1. bare amorphous Al2O3, surface Al atom (bonded to 3 O, and to N of the adsorbate; 0.2 Å below the adsorbate-free surface's top heavy atom) beside intact adsorbed aniline, coverage 0.90 per nm²: HSE06 ΔSCF on r2SCAN+rVV10 geometries (remark: one small patch, and a learned potential made the glass) ΔEB(Al 2p3/2) relative to the substrate line -0.67 eV
2. bare monoclinic ZrO2(-111), Al atom (bonded to 3 Cl, and to O of the surface) of intact adsorbed AlCl3, coverage 0.75 per nm²: r2SCAN ΔSCF on r2SCAN+rVV10 geometries (remark: not checked against measurements; at best metastable, as a reacted form is lower) Al 2p3/2 BE shift from Al with 3 bonded Cl neighbors in AlCl3 vapor -2.91 eV, initial-state contribution to the Al 2p3/2 core-level shift relative to Al bonded to 3 Cl in gas-phase AlCl3 -1.59 eV, final-state term of ΔBE(Al 2p3/2) vs. gas-phase AlCl3 (reference Al bonded to 3 Cl) -1.32 eV
3. AlN(0001) with 0.75 F per top-layer Al atom, surface Al atom (bonded to 3 N, and to O of the adsorbate; 1.8 Å below the adsorbate-free surface's top heavy atom; one of 2 alike) beside intact adsorbed MoO2Cl2, coverage 1.00 per nm²: HSE06 ΔSCF on r2SCAN+rVV10 geometries (remark: its lab check passed, but had no case like this; the slab has an unscreened polarization field; the slab's own field lowers the top's lines by roughly 0.55 eV against the substrate's; a bond of the surface opens) ΔEB(Al 2p3/2) relative to the substrate line 0.19 eV